Calculated properties

crystal	space group	system	functional	mean atomic volume [Å^3/atom]
GeSb2Se4	R-3m	-	GGA-PBEsol	23.5
PtNiGeSi	Pmn21	+1.6% biaxial strain in the (100) plane	DFT-LDA	14.0